DFT results

When a (0 1 0) slab of Cu2SnS3 (Cc, #9) (5.7 Å film) is calculated with HSE, the calculated minimum direct band gap is 1.286 eV. We ran HSE06@PBE on a (0 0 1) slab of GeSiN2O (P21, #4) (9.6 Å film) and found that its calculated minimum direct band gap is 4.410 eV.